Compound  Symmetry  Case  Method  Result
cesium silver gold sulfide CsAgAu2S2  #12  -  r2SCAN+rVV10  cell volume per atom 28 Å3/atom
ytterbium silver arsenide YbAgAs  #189  -  PBEsol, at 300 K with vibrations  vibrationally corrected PBEsol equilibrium volume at 300 K 20.34 Å3/atom
scandium iridium tin phosphide Sc3Ir3SnP2  #189  -  r²SCAN  magnetic moment per atom 0.0 μ_B/atom
cerium nickel phosphide CeNiP  #194  -  r²SCAN  maximum local moment m_max 0.82 μB; net magnetization 0.21 T; unsigned degree of spin polarisation at EF 68 %; energy change from FM to the most stable non-FM ordering 22 meV per magnetic atom
MoS2  P-6m2  start: r²SCAN  G₀W₀@r2SCAN  minimum direct gap from r²SCAN-based G₀W₀ 2.11 eV; r2SCAN-based G0W0 direct–fundamental gap difference 0.38 eV
lead-tin yellow type I (Pb2SnO4)  #135  -  r²SCAN  magnetic moment per atom 0.0 μ_B/atom
F2H5InN2  #8  -  the Bethe-Salpeter equation (on r2SCAN's bands)  BSE-calculated electron–hole binding energy of the lowest-lying spin-singlet exciton 0.896 eV; energy separation from S1 to the first bright excitonic state 0.000 meV; splitting between the lowest singlet and the first non-dark singlet 0.000 meV; total oscillator strength of the lowest bright exciton 0.72 per nm³; polarization-maximized oscillator strength of the lowest bright excitonic transition 2.2 per nm³; ΔEST 180.0 meV
lithium molybdenum platinum silicide Li4MoPtSi2  #115  -  r²SCAN  formation energy -0.4 eV/atom